A two-dimensional crystal of SiSSe in P2_1/c, monoclinic (3 layers) was studied in r2SCAN+D3(BJ), where its E_vac − E_VBM equals 6.4 eV.
RuVO3(010) in P-1, triclinic (4.2 Å film) was studied in r2SCAN, where its E_vac − E_VBM equals 5.3 eV.
A sheet of HfZrSSe3 was studied in HISS (remark: doubtful), where its E_vac − E_VBM equals 6.7 eV.
Within HSE06, the (001) face of lutetium sesquitelluride (Lu2Te3) in Fddd, orthorhombic (12.6 Å film) is found to have an E_vac − E_VBM of 5.5 eV.
Within HSEsol+SOC, a two-dimensional crystal of Sn3HfS4Se4 in Cm, monoclinic (2 layers) is found to have an E_vac − E_VBM of 6.7 eV.
Within mBEEF, the (001) face of cadmium metagermanate (CdGeO3) in C2/c, monoclinic (7.9 Å film) is found to have an E_vac − E_VBM of 6.9 eV.
Within LDA, a (001)-oriented slab of SnCaBa (about 10 Å thick) is found to have an E_vac − E_VBM of 2.6 eV.
Within r2SCAN+D4, AuCuCs2I6(100) in I4/mmm, tetragonal (16.1 Å film) is found to have an E_vac − E_VBM of 5.9 eV.
The (001) face of chromous bromide (CrBr2) in P4_2/mnm, tetragonal (7.5 Å film) was studied in HISS, where its E_vac − E_VBM equals 7.2 eV.
Within r2SCAN, the (001) face of chromium antimony trisulfide (CrSbS3) in Pnma, orthorhombic (18.8 Å film) is found to have an E_vac − E_VBM of 5.4 eV.
Ba4PI5(010) in C2/m, monoclinic (9.7 Å film) was studied in optB88-vdW, where its E_vac − E_VBM equals 4.0 eV.
NbAlCa2O6(010) in P2_1/c, monoclinic (10.8 Å film) was studied in HSE06, where its E_vac − E_VBM equals 6.9 eV.
Al2In2PSb3(010) in Cm, monoclinic (8.7 Å film) was studied in LDA, where its E_vac − E_VBM equals 5.1 eV.
GaIn4PSb4(010) in Cm, monoclinic (4.5 Å film) was studied in PBEsol, where its E_vac − E_VBM equals 4.9 eV.
CdC4N2H4Cl2(100) in C2/m, monoclinic (17.3 Å film) was studied in MS-B86bl, where its E_vac − E_VBM equals 6.4 eV.
Within PBEsol, Ag2MgGeO4(100) in I-4, tetragonal (10.0 Å film) is found to have an E_vac − E_VBM of 6.0 eV.
Within PBEsol, Ra2GeO4(001) in I4/mmm, tetragonal (20.0 Å film) is found to have an E_vac − E_VBM of 2.9 eV.
Within r2SCAN, TlCs2As(010) in Amm2, orthorhombic (11.2 Å film) is found to have an E_vac − E_VBM of 1.8 eV.
Al4InP5(100) in I-4, tetragonal (13.1 Å film) was studied in r2SCAN+D3(BJ)-ATM, where its E_vac − E_VBM equals 5.3 eV.
Within PBEsol, the (10-10) surface of Cs4BeP2 in R-3m (5.2 Å film) is found to have an E_vac − E_VBM of 1.4 eV.
Within PBEsol, Sn3HgSbP(010) in P2_1/m, monoclinic (4.0 Å film) is found to have an E_vac − E_VBM of 4.4 eV.
Within HSE06, AgAsO3(110) in C2/m, monoclinic (12.2 Å film) is found to have an E_vac − E_VBM of 7.2 eV.
A two-dimensional crystal of Sn4GeSSe9 in Cm, monoclinic (2 layers) was studied in LDA (remark: doubtful), where its E_vac − E_VBM equals 6.1 eV.
Within optB88-vdW, a sheet of YHBrI in P63mc (1 layer) (remark: doubtful) is found to have an E_vac − E_VBM of 6.3 eV.
Within SCAN, Zn2STe(11-20) in R3m, rhombohedral (6.1 Å film) is found to have an E_vac − E_VBM of 5.7 eV.
Within HSE06, Al2InNP2(100) in I-4m2, tetragonal (7.5 Å film) is found to have an E_vac − E_VBM of 5.2 eV.
Within LDA, a sheet of GeBiTe3 in P-31m (1 layer) is found to have an E_vac − E_VBM of 5.5 eV.
The (001) surface of CsHg2GaTe4 in I222 (14.1 Å film) was studied in HSE06, where its E_vac − E_VBM equals 5.8 eV.
The (100) surface of In3Ga2As5 in C2 (18.7 Å film) was studied in LDA, where its E_vac − E_VBM equals 4.6 eV.
Within optB88-vdW, the (010) surface of NaPSe3 in C2/m (15.3 Å film) is found to have an E_vac − E_VBM of 4.5 eV.
AlInCu2S4(100) in I-42m, tetragonal (8.1 Å film) was studied in WC, where its E_vac − E_VBM equals 4.8 eV.
Within mTASK, SnHfO4(001) in P2/c, monoclinic (10.5 Å film) is found to have an E_vac − E_VBM of 6.8 eV.